Computed values

We ran HSE on the complex formed by a Mg substitutional on Hf and a Mg substitutional on Hf in ferroelectric orthorhombic HfO$_2$ (charge -1, spin 1/2, about C1 symmetry, nucleus: O with 1 O at 1.33 Å, 2 Mg at 2.25 to 2.30 Å and 1 Hf at 2.50 Å, 1.33 Å from the atom with the most spin) (remark: this charge is never the stable one; the electron may be partly the host's own) and found that its Fermi contact hyperfine coupling a$_{iso}$ of ¹⁷O is -31.9 MHz, its anisotropic ¹⁷O hyperfine coupling constant b (A∥ = a + 2b) is -75.2 MHz, its site spin magnetisation (Voronoi-cell integration) is 0.424 electrons, its atomic s spin population ρ$_s$ (PAW sphere) is 0.007 electrons and its p contribution to the site's PAW-sphere spin magnetisation is 0.349 electrons.